Calculated properties

Within a mean-field microkinetic model on optB88-vdW//rev-vdW-DF2 (worse than guessing on published processes), MoSi2 thermal ALD using MoF6 as the first precursor and SiH4 as the second, on the Mo/Si-terminated tetragonal MoSi2(110) substrate (doses: 10 Pa for 2 s then 100 Pa for 10 s, with 5 s purges) (remark: this model missed its lab check; some by-products' volatility is assumed; saturation is unsure, as dense layers rebuild the surface; the window has gaps; a dose's limit may be the assumed depth at some temperatures) is found to have a T_max of the ALD window (temperature scan from 50 to 400 °C) of 400 °C. Within a mean-field microkinetic model on r²SCAN+rVV10//rev-vdW-DF2 (worse than guessing on published processes), thermal ALD of Ni on Ni(111) using Ni(dmap)2 followed by N2H4 (doses: 10 Pa for 2 s then 100 Pa for 10 s, with 5 s purges, dmap: 1-dimethylamino-2-propoxide) (remark: this model missed its lab check; the model has no sink for the precursor's carbon, so any that stays limits growth; no sign that the precursor is stable; saturation is unsure, as dense layers rebuild the surface) is found to have a T_max of the ALD window (temperature scan from 50 to 400 °C) of 400 °C. Within a mean-field microkinetic model on rev-vdW-DF2 (worse than guessing on published processes), thermal atomic layer deposition of rhodium from Rh(cod)Cp and HCOOH on the Rh(100) surface (doses: 10 Pa for 2 s then 100 Pa for 10 s, with 5 s purges, cod: 1,5-cyclooctadiene) (remark: this model missed its lab check; the model has no sink for the precursor's carbon, so any that stays limits growth; no sign that the precursor is stable; rests on which adsorbates are assumed to crowd each other; the precursor may go on decomposing, so the real window may end far lower; the film may be impure) is found to have a T_max of the ALD window (temperature scan from 50 to 400 °C) of 400 °C. Within a mean-field microkinetic model on r²SCAN+rVV10//rev-vdW-DF2 (worse than guessing on published processes), thermal ALD of Ir on Ir(211) from Ir(acac)3, then O2, then H2 (doses: 10 Pa for 2 s then 100 Pa for 10 s then 100 Pa for 10 s, with 5 s purges, acac: acetylacetonate) (remark: this model missed its lab check; every site acts as a step edge in the model; the model has no sink for the precursor's carbon, so any that stays limits growth; no sign that the precursor is stable) is found to have a T_max of the ALD window (temperature scan from 50 to 400 °C) of 400 °C. Within a mean-field microkinetic model on optB88-vdW//rev-vdW-DF2 (worse than guessing on published processes), thermal ALD of Pt on Pt(111) from Pt(CH3)2(cod), then O2 (doses: 10 Pa for 2 s then 100 Pa for 10 s, with 5 s purges, cod: 1,5-cyclooctadiene) (remark: this model missed its lab check; the precursor already loosens a ligand as it lands; the model has no sink for the precursor's carbon, so any that stays limits growth; no sign that the precursor is stable) is found to have a T_max of the ALD window (temperature scan from 50 to 400 °C) of 400 °C.